Hf4IrRh3As4 (P-43m) | LAK | ΔH_mix relative to HfRhAs (F-43m) and HfIrAs (F-43m): 0.363 meV per atom